We ran GGA-PBEsol on RhCo2Pt [I-4m2] and found that its single-crystal elastic constant C12 is 199.7 GPa, its single-crystal elastic constant C13 is 186.3 GPa, its single-crystal elastic constant C33 is 346.3 GPa, its single-crystal elastic constant C44 is 158.2 GPa, its largest atomic spin magnetic moment is 1.807 μ_B and its ν_H is 0.301.
We ran GGA-PBEsol on FeIr2Pd [R-3m] and found that its single-crystal elastic constant C12 is 186.1 GPa, its single-crystal elastic constant C13 is 149.5 GPa, its single-crystal elastic constant C33 is 509.7 GPa, its single-crystal elastic constant C44 is 116.5 GPa, its largest atomic spin magnetic moment is 2.231 μ_B and its ν_H is 0.278.
We ran GGA-PBEsol on Ta2VFe [P4/mmm] and found that its single-crystal elastic constant C12 is 179.7 GPa, its single-crystal elastic constant C13 is 153.5 GPa, its single-crystal elastic constant C33 is 355.2 GPa, its single-crystal elastic constant C44 is 85.00 GPa, its largest atomic spin magnetic moment is 0.463 μ_B and its ν_H is 0.328.
We ran r²SCAN on CrIrAl2 [Fm-3m] and found that its single-crystal elastic constant C12 is 171.8 GPa, its single-crystal elastic constant C44 is 146.5 GPa, its largest atomic spin magnetic moment is 3.338 μ_B, its ν_H is 0.349, its speed of sound (longitudinal, polycrystalline) is 5.379 km/s and its shear sound speed (polycrystalline) is 2.588 km/s.
When Nb2Fe [I4/mmm] is calculated with GGA-PBEsol, the single-crystal elastic constant C12 is 191.7 GPa, the single-crystal elastic constant C13 is 162.2 GPa, the single-crystal elastic constant C33 is 250.1 GPa, the single-crystal elastic constant C44 is 55.17 GPa, the largest atomic spin magnetic moment is 1.084 μ_B and the ν_H is 0.398.
When RuCoCuAl [F-43m] is calculated with GGA-PBEsol, the single-crystal elastic constant C12 is 183.1 GPa, the single-crystal elastic constant C44 is 144.2 GPa, the largest atomic spin magnetic moment is 1.019 μ_B and the ν_H is 0.332.
When BaGdO2 [R-3m] is calculated with GGA-PBEsol, the single-crystal elastic constant C12 is 62.77 GPa, the single-crystal elastic constant C13 is 69.66 GPa, the single-crystal elastic constant C33 is 170.0 GPa, the single-crystal elastic constant C44 is 69.69 GPa, the largest atomic spin magnetic moment is 6.821 μ_B and the ν_H is 0.248.
We ran rVV10 on MnCoTe2 [P-4m2] (remark: doubtful) and found that its single-crystal elastic constant C12 is -9.62 GPa, its single-crystal elastic constant C13 is 12.70 GPa, its single-crystal elastic constant C33 is 41.49 GPa, its single-crystal elastic constant C44 is 11.93 GPa, its largest atomic spin magnetic moment is 3.074 μ_B and its ν_H is 0.122.
We ran GGA-PBEsol on PdNi3 [P4/mmm] and found that its single-crystal elastic constant C12 is 128.6 GPa, its single-crystal elastic constant C13 is 184.7 GPa, its single-crystal elastic constant C33 is 267.9 GPa, its single-crystal elastic constant C44 is 130.2 GPa, its largest atomic spin magnetic moment is 0.690 μ_B and its ν_H is 0.319.
We ran GGA-PBEsol on Ru2CoNi [P-6m2] and found that its single-crystal elastic constant C12 is 213.4 GPa, its single-crystal elastic constant C13 is 174.7 GPa, its single-crystal elastic constant C33 is 511.6 GPa, its single-crystal elastic constant C44 is 110.9 GPa, its largest atomic spin magnetic moment is 0.963 μ_B and its ν_H is 0.305.
When PtPdNi2 [R3m] is calculated with GGA-PBEsol, the single-crystal elastic constant C12 is 174.9 GPa, the single-crystal elastic constant C13 is 150.9 GPa, the single-crystal elastic constant C33 is 373.5 GPa, the single-crystal elastic constant C44 is 70.72 GPa, the largest atomic spin magnetic moment is 0.797 μ_B and the ν_H is 0.330.